formula, symmetry, system, method, remark, result
HfO₂ layer on the (001) surface of silicon, -, O atom (bonded to 3 Hf at 2.00 to 2.12 Å; 2.6 Å from the defect's centre; 3.8 Å into the amorphous HfO2 from the interface) at an O vacancy (charge 0; 3.2 Å into the amorphous HfO2 from the interface) in a stack, PBEsol ΔSCF on HSE06 geometries, atoms' shifts narrowly missed their lab check; one small model of the interface, "O 1s CLS vs. the same atom with the defect absent -0.02 eV; O 1s ΔBE, initial-state part (with defect minus without, same atom) 0.10 eV; screening part of the defect-induced O 1s core-level shift (same atom, with vs. without the defect) -0.12 eV"
"hydroxyl-terminated monoclinic HfO₂ (1̄11) (terminal OH: 2.3 nm⁻², bridging OH: 2.3 nm⁻², H₂O: 2.3 nm⁻²)", -, "surface O atom (bonded to 2 H and Hf; accepting an H bond from O, donating an H bond to N, donating an H bond to O; 0.3 Å below the adsorbate-free surface's top heavy atom) beside reacted Hf(NMe2)4 (split into C6H19HfN3 (with H from the slab, on Hf and O) and C2H7N (with H from the slab, with no bond to the surface)), adsorbed at an areal density of 0.76/nm²", HSE06 ΔSCF on r2SCAN+rVV10 geometries, "its lab check passed, but had no case like this; other products may be lower", binding energy E_b of the oxygen 1s level with respect to the vacuum level of the surface without adsorbates (calibrated to one measured line) 537.49 eV; O 1s chemical shift referenced to the substrate's own O 1s line 2.77 eV
gas-phase dissociation Pt(CO)2(PMe3)⁺ → Pt(CO)2 + PMe3⁺, -, -, ωB97M-V//ωB97X-D3(BJ), not checked against measurements, fragmentation energy at 0 K 2.27 eV
Al₂O₃ on the As-terminated (001) face of In₀.₅Ga₀.₅As, -, O atom (bonded to 1 H at 0.96 Å and 2 Al at 1.76 to 1.98 Å; bonded to the added H; 1.3 Å into the amorphous Al2O3 from the interface) at interstitial H (charge +1; 0.3 Å into the amorphous Al2O3 from the interface) in a stack, HSE06 ΔSCF, atoms' shifts narrowly missed their lab check; one small model of the interface; the alloy is an ordered stand-in; includes a wider rearrangement of the stack, O 1s CLS vs. the same atom with the defect absent 1.85 eV
amorphous In-Ga-Zn oxide (In:Ga:Zn = 1:4:1), -, "O atom (neighbours Ga at 1.85 Å (which has 3 O), Zn at 1.95 Å (4 O), In at 2.06 Å (6 O); 3.23 Å from the defect) at an O vacancy (charge 0; the missing O was bonded to 3 Ga; nearest metals Ga at 1.4 Å, Ga at 1.6 Å, Ga at 2.1 Å, Ga at 2.8 Å and Ga at 3.4 Å)", r2SCAN with half a core hole, such values missed their lab check; a learned potential made the glass, shift in the O K-edge absorption threshold with respect to the same atom without the defect -0.68 eV; shift in the center of gravity of the O K-edge absorption relative to the same atom without the defect 0.15 eV
atomic carbon (one atom) on freestanding 1L 1H-MoS₂ with one vacancy in the top S sublayer, -, -, RPBE-D3(0) on r2SCAN+rVV10 geometries, "r2SCAN+rVV10 missed the one such barrier measured; bonds of the sheet break open; new bonds form within the sheet; a lower site may be missing; only between two bound sites, not for getting free; partly strain, at r2SCAN+rVV10's lattice constant", "barrier to pass through the sheet from where it lands, from above 4.37 eV; activation energy for crossing the sheet upward from its landing site 0.99 eV"
monoclinic ZrO2, P21/c, "Sr on Zr's site next to a vacancy of O, charge 0, on the O site with 3 Zr at 2.05 to 2.16 Å, atom: Zr with 6 O at 2.04 to 2.16 Å, 2.3 Å from the defect", PBEsol ΔSCF on r2SCAN geometries, "such values missed their lab check, which had only other elements", Zr 3d core-level binding energy shift from the defect-free crystal 0.20 eV
amorphous-phase TiSi₂O₆, -, "one Cl2 molecule, most stable site in a single supercell, center 2.89 Å from the nearest unperturbed host atom, shortest guest–host distance d(Cl–O) = 2.83 Å, static", r2SCAN+rVV10, "a learned potential made the glass; for the intact gas, which may also react with the glass", net charge of the molecule from Bader analysis 0.00 e; bond distance within the molecule 1.986 Å; max. atomic displ. (host atoms) 0.12 Å; ΔE_strain of the amorphous host 0.04 eV
wurtzite ZnO alloyed with Mn at 4.17% of the cation sites, -, "stress-free, one Zn₄₆Mn₂O₄₈ SQS, homogeneous ferroelectric reversal along the path through the layered-hexagonal nonpolar reference", PBEsol, "not checked against measurements; a structure has almost no gap, so the k-mesh may be too coarse", activation barrier for ferroelectric switching 115.9 meV per formula unit; end-point energy difference of the switching path (final minus initial) at fixed dopant arrangement 0.0 meV per formula unit
the aqueous cleavage of the In-N bond of In(NH2)2(NH3)-NHIn(NH2)2(NH3) (a cluster model of InN) by H2O2 (keeping its O-O bond), -, "3 further explicit waters, etchant at 1 mol/L, a path on which the metal first binds the new group", ωB97M-V/SMD//B3LYP-D4, "this method missed its lab check; the metal has fewer neighbors than in many solids, so may react far more easily than its film; the metal may hold too few waters; ωB97M-V's barriers on metals are below measured ones; forms with a further bridge, which can be much lower, were left out", Gibbs energy of activation at 25 °C taken as the largest increase from the reactants or any preceding minimum 45.4 kJ mol⁻¹; decadic logarithm of the Eyring–Polanyi rate per bond in s⁻¹ at 25 °C with etchant at 1 mol dm⁻³ 4.8
reaction HCHO* → CH₂* + O* on Ru(0001) precovered with 1.3 hfac per nm², -, "1.59 nm² cell, hfac: hexafluoroacetylacetonate", harmonic transition-state theory on r2SCAN+rVV10//rev-vdW-DF2, the same calculation in rev-vdW-DF2 missed its lab check on clean surfaces' barriers; any barrier to entering the layer is left out, "log10(s_r) at 300 °C, with s_r the reactive sticking coefficient without blocking by the layer 0.0"
amorphous indium zinc oxide with an atomic In:Zn ratio of 1:3, -, "O atom (neighbours Zn at 1.95 Å (which has 4 O), Zn at 2.14 Å (5 O), In at 2.24 Å (5 O), In at 2.27 Å (6 O)), sample 6, generated by quenching, no defect introduced, smeared by 1 eV, energy axis anchored to the peak position measured for ZnO", LAK with a full core hole on r2SCAN geometries, not checked against measurements; a learned potential made the glass, O K-edge absorption cross section at the 1st of 4 peaks 0.89 Mb; X-ray absorption cross-section σ at the 2nd of 4 O K-edge peaks 0.93 Mb; O K-edge XANES peak cross-section (peak 3 of 4) 0.82 Mb; O K-edge absorption cross section at the 4th of 4 peaks 0.45 Mb